Simulation summary

| Crystal | Symmetry | Case | Theory | Theoretical band-gap energy [eV] |
|---|---|---|---|---|
| CuZnAs | P6_3mc | -4.5% isotropic strain within the (11-20) plane | vdW-DF-cx | 0.00 |